Computed values

| formula | space group | theory | remark | highest-frequency Γ mode without LO–TO splitting [cm-1] |
|---|---|---|---|---|
| NH$_4$B$_3$O$_5$ | C2/c | r²SCAN | without LO-TO splitting | 3463 |
| Sr$_3$As$_4$ | Fdd2 | r2SCAN+rVV10 | without LO-TO splitting | 234 |